Calculated properties

[r2SCAN+rVV10] monoclinic (P21/c) ZrO2 where Al and Ga occupy 3.12% and 3.12% of the cation sites and compensating vacancies occupy 1.56% of the O sites, zero external stress, random alloy modelled by one Zr30AlGaO63 SQS (remark: not checked against measurements): shortest edge of the pseudocubic cell = 5.135 Å, middle edge of the pseudocubic cell = 5.174 Å, longest edge of the pseudocubic cell = 5.318 Å
[r2SCAN+rVV10] Mg-doped antipolar orthorhombic Pbca ZrO2 with 3.12% Mg on the cation sites and 1.56% charge-compensating O vacancies on the O sites, coherent with the (111) plane of the polar phase at -2% biaxial strain, in its own most stable orientation, one SQS supercell (Zr31MgO63) (remark: not checked against measurements): shortest edge of the pseudocubic cell = 5.005 Å, middle edge of the pseudocubic cell = 5.061 Å, longest edge of the pseudocubic cell = 5.219 Å
[r2SCAN] non-polar orthorhombic (Pbcn) Hf0.5Zr0.5O2 with Al on 3.12% of the cation sites and Ta on 3.12% of the cation sites, stress-free, one quasi-random Hf15Zr15AlTaO64 cell (remark: not checked against measurements): shortest edge of the pseudocubic cell = 4.925 Å, middle edge of the pseudocubic cell = 5.206 Å, longest edge of the pseudocubic cell = 5.708 Å
[r2SCAN+rVV10] antipolar orthorhombic Pbca HfO2 with cation fractions of 3.12% scandium and 3.12% tantalum, zero external stress, random alloy modelled by one Hf30ScTaO64 SQS (remark: not checked against measurements): shortest edge of the pseudocubic cell = 4.986 Å, middle edge of the pseudocubic cell = 5.043 Å, longest edge of the pseudocubic cell = 5.214 Å
[r2SCAN] Ga-doped antipolar orthorhombic Pbca Hf0.5Zr0.5O2 with 6.25% Ga on the cation sites and 1.56% charge-compensating O vacancies on the O sites, coherent with the (001) plane of the polar phase at +1% biaxial strain, in its own most stable orientation, one SQS supercell (Hf15Zr15Ga2O63) (remark: not checked against measurements): shortest edge of the pseudocubic cell = 4.978 Å, middle edge of the pseudocubic cell = 5.089 Å, longest edge of the pseudocubic cell = 5.316 Å
[r2SCAN] antipolar orthorhombic (Pbca) Hf0.5Zr0.5O2 with Y on 6.25% of the cation sites and compensating vacancies on 1.56% of the O sites, stress-free, one quasi-random Hf15Zr15Y2O63 cell: shortest edge of the pseudocubic cell = 5.043 Å, middle edge of the pseudocubic cell = 5.108 Å, longest edge of the pseudocubic cell = 5.262 Å
[r2SCAN] antipolar Pbca polymorph of HfO2 containing 6.25% yttrium in its cation sublattice and 3.12% fluorine in its anion sublattice, zero external stress, random alloy modelled by one Hf30Y2O62F2 SQS (remark: not checked against measurements): shortest edge of the pseudocubic cell = 5.026 Å, middle edge of the pseudocubic cell = 5.089 Å, longest edge of the pseudocubic cell = 5.247 Å
[r2SCAN+rVV10] HfO2:Y,Ce (Pbcn, cation fractions 6.25% Y and 3.12% Ce, compensating V_O on 1.56% of O sites), zero external stress, random alloy modelled by one Hf29Y2CeO63 SQS: shortest edge of the pseudocubic cell = 4.993 Å, middle edge of the pseudocubic cell = 5.200 Å, longest edge of the pseudocubic cell = 5.624 Å
[r2SCAN+rVV10] monoclinic HfO2, space group P21/c, doped with barium (6.25% of cation sites) and containing 3.12% compensating oxygen vacancies, coherent with the (001) plane of the polar phase at 0% biaxial strain, in its own most stable orientation, one SQS supercell (Hf30Ba2O62) (remark: not checked against measurements): shortest edge of the pseudocubic cell = 5.013 Å, middle edge of the pseudocubic cell = 5.278 Å, longest edge of the pseudocubic cell = 5.342 Å
[PBEsol] Sc-doped polar orthorhombic ZrO2 (Pca2₁) with Sc on 6.25% of cation sites and charge-compensating vacancies on 1.56% of O sites, coherent with the (111) plane of the polar phase at +2% biaxial strain, in its own most stable orientation, one SQS supercell (Zr30Sc2O63) (remark: not checked against measurements): shortest edge of the pseudocubic cell = 5.085 Å, middle edge of the pseudocubic cell = 5.117 Å, longest edge of the pseudocubic cell = 5.288 Å
[r2SCAN+rVV10] polar orthorhombic (Pca21) ZrO2 with Ce on 6.25% of the cation sites, coherent with the (111) plane of the polar phase at -2% biaxial strain, in its own most stable orientation, one SQS supercell (Zr30Ce2O64) (remark: not checked against measurements): shortest edge of the pseudocubic cell = 5.064 Å, middle edge of the pseudocubic cell = 5.080 Å, longest edge of the pseudocubic cell = 5.238 Å
[HSE06] monoclinic (P21/c) ZrO2 with Gd on 6.25% of the cation sites, Ge on 3.12% of the cation sites and compensating vacancies on 1.56% of the O sites, stress-free, one quasi-random Zr29Gd2GeO63 cell (remark: not checked against measurements): shortest edge of the pseudocubic cell = 5.183 Å, middle edge of the pseudocubic cell = 5.210 Å, longest edge of the pseudocubic cell = 5.345 Å
[LDA] monoclinic ZrO2, space group P21/c, doped with magnesium (9.38% of cation sites) and containing 4.69% compensating oxygen vacancies, zero external stress, random alloy modelled by one Zr29Mg3O61 SQS (remark: not checked against measurements): shortest edge of the pseudocubic cell = 5.100 Å, middle edge of the pseudocubic cell = 5.135 Å, longest edge of the pseudocubic cell = 5.244 Å
[LDA] orthorhombic Pbca (antipolar) Hf0.5Zr0.5O2 doped with Y at a 6.25% cation-site fraction and O-deficient through 1.56% compensating and 3.12% uncompensated O-site vacancies, zero external stress, random alloy modelled by one Hf15Zr15Y2O61 SQS (remark: not checked against measurements): shortest edge of the pseudocubic cell = 4.989 Å, middle edge of the pseudocubic cell = 5.018 Å, longest edge of the pseudocubic cell = 5.202 Å
[PBEsol] monoclinic P21/c ZrO2 co-doped with Sc (6.25%) and V (6.25%) on the cation sublattice, zero external stress, random alloy modelled by one Zr28Sc2V2O64 SQS (remark: not checked against measurements): shortest edge of the pseudocubic cell = 5.098 Å, middle edge of the pseudocubic cell = 5.174 Å, longest edge of the pseudocubic cell = 5.312 Å
[r2SCAN+rVV10] monoclinic (P21/c) HfO2 with Cd on 6.25% of the cation sites and compensating vacancies on 3.12% of the O sites, stress-free, one quasi-random Hf30Cd2O62 cell (remark: not checked against measurements): shortest edge of the pseudocubic cell = 5.117 Å, middle edge of the pseudocubic cell = 5.161 Å, longest edge of the pseudocubic cell = 5.296 Å
[r2SCAN] monoclinic (P21/c) Hf0.5Zr0.5O2 where Al and Sc occupy 3.12% and 3.12% of the cation sites and compensating vacancies occupy 1.56% of the O sites, zero external stress, random alloy modelled by one Hf15Zr15AlScO63 SQS (remark: not checked against measurements): shortest edge of the pseudocubic cell = 5.136 Å, middle edge of the pseudocubic cell = 5.187 Å, longest edge of the pseudocubic cell = 5.293 Å
[PBEsol] Y-doped antipolar orthorhombic Pbca ZrO2 with 6.25% Y on the cation sites and 1.56% charge-compensating O vacancies on the O sites, coherent with the (001) plane of the polar phase at +2% biaxial strain, in its own most stable orientation, one SQS supercell (Zr30Y2O63) (remark: not checked against measurements): shortest edge of the pseudocubic cell = 4.961 Å, middle edge of the pseudocubic cell = 5.167 Å, longest edge of the pseudocubic cell = 5.371 Å
[r2SCAN] Sr-doped antipolar orthorhombic Pbca ZrO2 with 3.12% Sr on the cation sites and 1.56% charge-compensating O vacancies on the O sites, coherent with the (111) plane of the polar phase at -3% biaxial strain, in its own most stable orientation, one SQS supercell (Zr31SrO63) (remark: not checked against measurements): shortest edge of the pseudocubic cell = 5.008 Å, middle edge of the pseudocubic cell = 5.077 Å, longest edge of the pseudocubic cell = 5.224 Å
[HSE06] monoclinic (P21/c) HfO2 with Mo on 12.5% of the cation sites and compensating vacancies on 6.25% of the cation sites, stress-free, one quasi-random Hf26Mo4O64 cell (remark: not checked against measurements): shortest edge of the pseudocubic cell = 5.093 Å, middle edge of the pseudocubic cell = 5.145 Å, longest edge of the pseudocubic cell = 5.344 Å
[LDA] antipolar orthorhombic (Pbca) HfO2 with Zr on 25% of the cation sites, with the dopants filling adjacent cation planes in turn, normal to the polar phase's c axis, fully relaxed Hf24Zr8O64 supercell: shortest edge of the pseudocubic cell = 4.958 Å, middle edge of the pseudocubic cell = 5.009 Å, longest edge of the pseudocubic cell = 5.185 Å
[r2SCAN+rVV10] t-phase Hf0.5Zr0.5O2 (space group P42/nmc) with 9.38 cation% Ge, zero external stress, random alloy modelled by one Zr15Hf14Ge3O64 SQS (remark: not checked against measurements): shortest edge of the pseudocubic cell = 5.044 Å, middle edge of the pseudocubic cell = 5.047 Å, longest edge of the pseudocubic cell = 5.220 Å
[PBEsol] tetragonal (P42/nmc) Hf0.5Zr0.5O2 with Fe on 6.25% of the cation sites and compensating vacancies on 1.56% of the O sites, stress-free, one quasi-random Hf15Zr15Fe2O63 cell (remark: not checked against measurements): shortest edge of the pseudocubic cell = 5.058 Å, middle edge of the pseudocubic cell = 5.065 Å, longest edge of the pseudocubic cell = 5.165 Å
[r2SCAN] antipolar orthorhombic Pbca HfO2 with cation fractions of 3.12% aluminum and 3.12% niobium, zero external stress, random alloy modelled by one Hf30AlNbO64 SQS (remark: not checked against measurements): shortest edge of the pseudocubic cell = 4.994 Å, middle edge of the pseudocubic cell = 5.051 Å, longest edge of the pseudocubic cell = 5.211 Å